DFT-LDA gives hcp Ni (space group P63/mmc) a D(E) averaged from about 0.2 eV below to about 0.2 eV above EF of 2.054 states/eV per atom, a spin polarization near EF of -83.80 % and a max. atomic spin moment ms of 0.664 μB. Measurements on Ni (fcc, Fm-3m) find an ordered moment of 0.6 μB (for Ni, 0 K, neutron diffraction).

DFT (PBE) gives CaO6Sn2Sr (space group Fm-3m) a Debye temperature from elastic constants of 540.3 K.